First-principles data

PBEsol gives V2Nb3Ta2C7 (vanadium niobium tantalum carbide) [No. 160] a B0 of 324 GPa.
PBEsol predicts that intermetallic Hf2Cu2Ga [No. 127] has a B0 of 144 GPa.
MACE-MPA-0 (machine-learned potential) gives Ta5Mo2 [I4/mmm] a B0 of 234 GPa.
r2SCAN+D3(BJ) predicts that Al4SeS3Cl4 [No. 156] has a B0 of 28 GPa.